Calculated properties

Formula & Case & Functional & Remark & ¹⁷O C_Q [MHz] \\
\hline
amorphous InGaZnO4 quenched at 3 K/ps & O atom (bonded to 1 Ga and 2 Zn at 1.80 to 1.91 Å), quenched sample no. 2, free of defects & r²SCAN with semicore states & such values missed their lab check; a learned potential made the glass & 5.69 \\